## Na$_{2}$AgAs [Cmcm, no. 63]
r²SCAN results
remark: without LO-TO splitting
top zone-centre optical mode: 242 cm^-1

## KNaSiF6 [F-43m]
r2SCAN+rVV10 results
remark: without LO-TO splitting
top zone-centre optical mode: 726 cm^-1

## PbLuCuSe2S [Cmcm]
r²SCAN results
remark: without LO-TO splitting
top zone-centre optical mode: 289 cm^-1

## Ca(BF$_{4}$)F [C2/c, no. 15]
r2SCAN+rVV10 results
remark: without LO-TO splitting
top zone-centre optical mode: 1108 cm^-1